According to r²SCAN+rVV10, the reaction OH* + H2S → SH* + H2O (surface group's replacement) on hydroxyl-covered β-Ga₂O₃(010) surface bearing 5.8 terminal and 5.8 bridging OH groups nm⁻² (1.37 nm² slab cell) has a net charge of the reacting Ga atom from Bader analysis of the transition state of 1.97 e, a net charge of the reacting O atom from Bader analysis of the transition state of -1.23 e, a net charge of the reacting S atom from Bader analysis of the transition state of -0.37 e and a net charge of the reacting H atom from Bader analysis of the transition state of 0.39 e.